| Compound | Symmetry | Functional | Remark | Result |
|---|---|---|---|---|
| monoclinic Zn$_{2}$SrAsP | No. 14 | r²SCAN | - | mean atomic volume 21.4 Å3/atom |
| trigonal AgLa$_{3}$O$_{5}$ | No. 156 | r²SCAN | - | density ρ 6.22 g/cm³; decomposition energy (negative if stable) 39 meV/atom; crystal binding energy relative to isolated atoms 6.28 eV atom⁻¹; N(E$_{F}$) 0.14 per eV per atom |
| triclinic Hf$_{3}$S$_{5}$ | No. 2 | r2SCAN+rVV10 | - | ΔE$_{f}$ -1.80 eV atom⁻¹ |
| triclinic Ni$_{2}$NdSbO$_{6}$ | No. 2 | r2SCAN+U+rVV10 | 4f moments left out | magnetic moment 0.00 μB/atom |